DFT results

Q: What does rVV10 give for trigonal HgIInTe (space group P3m1) (under biaxial strain of +1.6% in the (0001) plane, other dimensions fixed)?
A: The computed band gap is 0.4 eV.

Q: What does r²SCAN give for tetragonal AuBiNiSbSr (space group P4/nmm)?
A: The reflectance at 589 nm is 44.76 %, the extinction coefficient at 589 nm is 2.415, the refractive index at 193 nm is 1.296 and the extinction coefficient at 193 nm is 1.958.

Task: estimate the r2SCAN+D3(BJ) result for COS (space group R3m).
Answer: lowest optical phonon at the zone centre (negative if imaginary) 103.5 cm⁻¹

Q: What does r2SCAN+rVV10 give for SrNiS2O (space group Cmcm)?
A: The volume is 17 Å³ per atom.

Task: estimate the r2SCAN+rVV10 result for SnSi4C3Ge2 (space group Imm2).
Answer: volume 16 Å³ per atom

Task: estimate the PET-MAD-S 1.6 (machine-learned potential) result for Pb6CdSTe6 (space group R3m).
Answer: lowest optical phonon at the zone centre (negative if imaginary) 21.07 cm⁻¹

Task: estimate the SevenNet-0 (machine-learned potential) result for orthorhombic IrO₃Y₄ (space group Cmmm).
Answer: lowest optical phonon at the zone centre (negative if imaginary) -66.08 cm⁻¹

Q: What does LDA give for cubic SSnSr₃ (space group Pm-3m)?
A: The bulk modulus is 40 GPa.

Q: What does rSCAN give for TiMn4Al (space group F-43m) (-3% biaxial strain in the (111) plane)?
A: The density of states within about 0.2 eV of the Fermi level is 1.122 states/eV per atom, the energy relative to the unstrained cell is 24.92 meV/atom and the mean in-plane stress, positive in tension is -11.50 GPa.

Q: What does BEEF-vdW give for RaPdCl6 (space group R-3m) (remark: doubtful)?
A: The electron effective mass is 0.64 electron masses.

Task: estimate the GGA-PBEsol result for CuInGe2O6 (space group R3) (on the lattice of CuInSi2O6).
Answer: computed band gap 0.0 eV

Q: What does HSE give for tetragonal Cl₂CrF₄La (space group I4/mmm) ((001) biaxial strain, ε = -1%)?
A: The largest spin moment on one atom is 2.557 μB.